monticellite (CaMgSiO4) in No. 62 by r2SCAN0 -> magnetization M 0.00 μ_B/atom
Hf4CoGa in No. 124 by DFT (r2SCAN) -> ρ_calc 12.40 g/cc, energy above the lowest-energy combination of other phases 51 meV/atom, cohesive energy (E_coh) 5.82 eV atom⁻¹, total DOS at the Fermi energy 1.20 per eV per atom
Sr3Rh8B6 in No. 69 by DFT (r2SCAN) -> K_0 174 GPa
RbAgBi2O4 in C2/m, (20-1) surface by r2SCAN+rVV10 -> χ (semilocal DFT) 1.11 eV, semi-local DFT ionization potential (IP) 3.26 eV
Zr3SnN in Pm-3m, (111) surface by DFT (r2SCAN) -> γ_surf 1.32 J/m^2
Ba2BeN2 in I4/mmm by DFT (r2SCAN) -> G 16 GPa, Young's modulus 45 GPa
Ca3MgGe2O8 in No. 14 by hybrid DFT (HSE06) -> calculated energy band gap 5.48 eV
AgCuZnSiTe4 in No. 82, (102) surface plane by HSE06, as a correction to r2SCAN+rVV10 (remark: a learned potential puts a cut that couldn't be used 0.06 J/m² lower) -> HSE06 ionization potential 5.29 eV, EA (HSE06, most stable surface) 3.52 eV
NiMnSc2O6 in No. 14, (11-3) surface plane by r2SCAN+U -> γ_surf 1.57 J/m^2
BaNb5O8 in No. 83, (100) surface plane by DFT (r2SCAN) -> energy of fluorine adsorption with the regularized-restored SCAN (r²SCAN) functional -2.231 eV
MoGeAs in No. 12, (20-1) surface plane by DFT (r2SCAN) -> γ_surf 1.18 J/m^2
Pd2AuBi in No. 225, (111) surface plane by r2SCAN+rVV10 -> γ_surf 1.19 J/m^2
ScCu in Pnma, (101) surface by DFT (r2SCAN) -> γ_surf 1.44 J/m^2
MgGa2SnN4 in No. 121 by hybrid DFT (HSE06) -> calculated energy band gap 2.43 eV
Fe7Ni3 in No. 123 by DFT (r2SCAN) -> magnetization M 2.15 μ_B/atom [observed: Fe0.7Ni0.3 (alloy): saturation moment per atom = 2.272 μB (2 K, mean moment, mainly bcc with minor fcc before annealing)]
YbZn2 in No. 74, (011) surface plane by DFT (r2SCAN) (remark: on (011), C next to Yb, H to Yb and Zn) -> r2SCAN E_act for CH4_ads dissociation 1.32 eV, energy barrier for dissociating gaseous CH4 on the surface (r²SCAN) 1.104 eV, r2SCAN saddle-point energy for CH4 dissociation 1.10 eV